{"compound": "C12Cl8N4S2", "space_group": "C2/m", "method": "LDA", "remark": "doubtful: the gap is so narrow that the bands may be crossed or inverted", "calculated band-gap energy [eV]": 0.07}
{"compound": "O9 Pb1 Sn2 Sr3", "space_group": "P-3m1", "method": "LDA", "calculated band-gap energy [eV]": 0.21}
{"compound": "C3H5N9", "space_group": "P-1", "system": "+1.5% biaxial strain in the (001) plane", "method": "HSE06+D3", "calculated band-gap energy [eV]": 4.64}
{"compound": "Ca1 I3 In1", "space_group": "P2_1/m", "method": "DD-r²SCANH", "calculated band-gap energy [eV]": 4.14}
{"compound": "LiYTi2O6", "space_group": "R3", "method": "HSE06", "calculated band-gap energy [eV]": 4.85}
{"compound": "As6 Cu6 Hf2 Ta1", "space_group": "P-31m", "method": "HSE06", "calculated band-gap energy [eV]": 0.00}
{"compound": "Nb12 Ta2 Ti1", "space_group": "I4/m", "system": "under uniaxial strain of -0.75% in the [001] direction", "method": "r2SCAN", "calculated band-gap energy [eV]": 0.00}
{"compound": "Co1 Fe1 Mn1 Pt1", "space_group": "I-4m2", "system": "with the lattice vectors of MnFeCoNi", "method": "PBEsol", "calculated band-gap energy [eV]": 0.00}